Calculated properties

barium strontium bismuth chloride (BaSrBiCl) (Cm, no. 8) / PET-MAD-S 1.6 (machine-learned potential) / shear modulus (Hill average) 11.67 GPa / Young's modulus (Hill average) 29.63 GPa / Poisson's ratio (Hill average) 0.270 / longitudinal speed of sound in a polycrystal 2.714 km/s / transverse speed of sound in a polycrystal 1.524 km/s / elastic Debye temperature 149.2 K
MnFe2Ni2 intermetallic (R-3m, no. 166) / PET-OMat-S (machine-learned potential) / shear modulus (Hill average) 40.06 GPa / Young's modulus (Hill average) 110.5 GPa / elastic constant C11 253.9 GPa / elastic constant C12 90.81 GPa / elastic constant C13 87.39 GPa / elastic constant C33 338.5 GPa